Simulation summary

triclinic Sn₄Ge₄SeSTe₆ (space group P1̄, triclinic) / HSE06 hybrid DFT / mean interatomic distance between sulfur and its 6 nearest neighbouring atoms 2.939 Å
monoclinic Sc₃SeTeS (space group C2/c, monoclinic) / r2SCAN meta-GGA / mean interatomic distance between sulfur and its 6 nearest neighbouring atoms 2.619 Å / mean interatomic distance between tellurium and its 6 nearest neighbouring atoms 2.919 Å
orthorhombic Sn₂Pb₈SeS₅Te₄ (space group Amm2, orthorhombic) / r2SCAN meta-GGA / mean interatomic distance between sulfur and its 6 nearest neighbouring atoms 3.073 Å